| Compound | System | Method | Remark | Thermochemical reaction threshold ΔE(0 K) [eV] |
|---|---|---|---|---|
| e + TaFCl2 → Cl + TaFCl+ + 2e (dissociative ionization, gas phase) | - | ωB97M-V//ωB97X-D3(BJ) | not checked against measurements; a ground state's spin is unsure; spin-contaminated | 12.88 |
| the gas-phase dissociative ionization e⁻ + GeMeCl2 → GeCl2⁺ + CH3 + 2 e⁻ | - | CCSD(T)//ωB97X-D3(BJ) | not checked against measurements | 11.41 |
| electron-impact dissociative attachment of SiH2Br2 gas forming SiHBr2 and H⁻ | - | PBE0-D3(BJ)//ωB97X-D3(BJ) | not checked against measurements | 3.00 |
| e + FeO(OH)2 → O + Fe(OH)2+ + 2e (dissociative ionization, gas phase) | - | PBE0-D3(BJ)//ωB97X-D3(BJ) | not checked against measurements; the double hybrid and the other functionals disagree | 11.73 |
| gas-phase dissociative ionization e⁻ + AlCl2(NMe2) → AlCl(NMe2) + Cl⁺ + 2 e⁻ | - | B2GP-PLYP-D3(BJ)//ωB97X-D3(BJ) | not checked against measurements | 17.93 |
| gas-phase dissociative ionization e⁻ + InMe2(SiCl3) → InMe2⁺ + SiCl3 + 2 e⁻ | - | PBE0-D3(BJ)//ωB97X-D3(BJ) | not checked against measurements | 8.54 |
| dissociative ionization of gaseous Mo(CO)3(NH3) by electron impact to give Mo(CO)2(NH3) + CO⁺ + 2 e⁻ | - | ωB97M-V//ωB97X-D3(BJ) | not checked against measurements; a ground state's spin is unsure | 16.60 |
| dissociative electron ionization of gaseous P(CF3)3 to CF3, rearranged P(CF3)2⁺ and 2e⁻ | - | B2GP-PLYP-D3(BJ)//ωB97X-D3(BJ) | not checked against measurements | 11.39 |
| the gas-phase dissociative electron attachment e⁻ + 2-C5F8 → C2F5⁻ + CF3CC | parent molecule: octafluoro-2-pentyne | r2SCAN-D4//ωB97X-D3(BJ) | not checked against measurements | 3.35 |
| gas-phase dissociative attachment (e + TaCl5(C2H4) → C2H4 + TaCl5⁻) | - | PBE0-D3(BJ)//ωB97X-D3(BJ) | not checked against measurements | -2.19 |
| gas-phase DI process e⁻ + Mo(OAc)3 → 2e⁻ + Mo(OAc)2⁺ + OAc | - | ωB97M-V//ωB97X-D3(BJ) | not checked against measurements | 11.57 |
| dissociative ionization of gaseous Ni(CO)3(PH3) by electron impact to give Ni(CO)2(PH3) + CO⁺ + 2 e⁻ | - | B2GP-PLYP-D3(BJ)//ωB97X-D3(BJ) | not checked against measurements | 15.76 |
| the gas-phase dissociative ionization e⁻ + TeMe(SiH3) → Te(SiH3)⁺ + CH3 + 2 e⁻ | - | ωB97M-V//ωB97X-D3(BJ) | not checked against measurements | 10.70 |
| the gas-phase ion-pair formation e⁻ + CuCp(CNMe) → CuCp⁺ + CNMe⁻ (as loosely held pieces) + e⁻ | CNMe: methyl isocyanide | ωB97M-V//ωB97X-D3(BJ) | not checked against measurements | 9.76 |
| gas-phase dissociative ionization e⁻ + SiCl2(PMe3) → SiCl2 + PMe3⁺ + 2 e⁻ | - | PBE0-D3(BJ)//ωB97X-D3(BJ) | not checked against measurements | 8.87 |
| the gas-phase dissociative ionization e⁻ + TaF5(PH3) → TaF5 + PH3⁺ + 2 e⁻ | - | r2SCAN-D4//ωB97X-D3(BJ) | not checked against measurements | 10.23 |
| Br⁻ + Ru(CO)3⁺ ion-pair channel of gas-phase RuBr(CO)3 under electron impact | - | ωB97M-V//ωB97X-D3(BJ) | not checked against measurements | 7.04 |
| Cl⁻ + Y(SiH3)Cl⁺ ion-pair channel of gas-phase Y(SiH3)Cl2 under electron impact | - | PBE0-D3(BJ)//ωB97X-D3(BJ) | not checked against measurements | 8.10 |
| dissociative ionization of gaseous IrH(PF3)4 by electron impact to give IrH(PF3)3 + PF3⁺ + 2 e⁻ | - | ωB97M-V//ωB97X-D3(BJ) | not checked against measurements | 13.26 |
| gas-phase EI fragmentation pathway SeCl(NCO) + e⁻ → Se(NCO) + Cl⁺ + 2e⁻ | - | CCSD(T)//ωB97X-D3(BJ) | not checked against measurements | 15.37 |
| gas-phase dissociative ionization e⁻ + nBu → 1-C4H8⁺ + H + 2 e⁻ | parent molecule: butyl radical | PBE0-D3(BJ)//ωB97X-D3(BJ) | not checked against measurements | 10.71 |
| gas-phase dissociative electron attachment e⁻ + GaMe2(GeH3) → GaMe(GeH3)⁻ + CH3 | - | ωB97M-V//ωB97X-D3(BJ) | not checked against measurements | 1.53 |
| gas-phase dissociative ionization e⁻ + InPhCl2 → InPhCl⁺ + Cl + 2 e⁻ | - | ωB97M-V//ωB97X-D3(BJ) | not checked against measurements | 10.77 |
| gas-phase EI fragmentation pathway GeF3I + e⁻ → GeF2I + F⁺ + 2e⁻ | - | r2SCAN-D4//ωB97X-D3(BJ) | not checked against measurements | 22.52 |